Calculated properties

| Crystal | System | Method | Remark | Result |
|---|---|---|---|---|
| a-InGaZnO (In:Ga:Zn = 4:1:1) | O atom (bonded to 3 In; to 4 In without the defect; 3.28 Å from the defect) at interstitial H (charge -1; as a hydroxyl; nearest metals Zn at 2.4 Å, In at 2.5 Å, Zn at 2.7 Å, In at 2.8 Å and In at 3.0 Å) | LAK on r2SCAN geometries | such values missed their lab check; a learned potential made the glass; it may ionize in a larger cell; metals trap two of the electrons, and in HSE06 such forms are almost never as stable as charge +1; the sign means little, as η is near 1 | nuclear quadrupole coupling constant C_Q of ¹⁷O 3.70 MHz |
| low-density non-crystalline InGaZnO$_4$ (mass density 4.75 g/cm³) | O atom (bonded to 2 In and 1 Zn; 2.97 Å from the defect) at an O vacancy (charge 0; the missing O was bonded to 2 In and 1 Ga; nearest metals Ga at 1.4 Å, In at 2.0 Å, In at 2.0 Å, Ga at 3.1 Å and Zn at 3.1 Å) | LAK on r2SCAN geometries | such values missed their lab check; a learned potential made the glass | nuclear quadrupole coupling constant C_Q of ¹⁷O 4.44 MHz |
| amorphous GaZnO_x (Ga/Zn = 1/2) | O atom (neighbours Ga at 1.85 Å (which has 4 O), Ga at 1.88 Å (4 O), Zn at 1.97 Å (4 O); 2.4 Å from the defect) at interstitial H (charge -1; as H on metal; nearest metals Zn at 1.6 Å, Zn at 2.0 Å, Zn at 2.4 Å, Ga at 2.5 Å and Ga at 2.9 Å) | DFT-r2SCAN | such values missed their lab check; a learned potential made the glass; usually not the lowest form at this charge; includes a lasting rearrangement of the glass | nuclear quadrupole coupling constant C_Q of ¹⁷O 4.36 MHz; η (EFG) 0.45 |
| a-InGaZnO (In:Ga:Zn = 2:1:3) | O atom (bonded to 3 In and 1 Ga; to 3 In without the defect; 3.70 Å from the defect) at interstitial H (charge -1; as a hydroxyl; nearest metals Zn at 2.5 Å, Zn at 2.5 Å, In at 2.7 Å, Ga at 2.7 Å and Zn at 3.2 Å) | LAK on r2SCAN geometries | such values missed their lab check; a learned potential made the glass; it may ionize in a larger cell; metals trap two of the electrons, and in HSE06 such forms are almost never as stable as charge +1 | nuclear quadrupole coupling constant C_Q of ¹⁷O -1.84 MHz |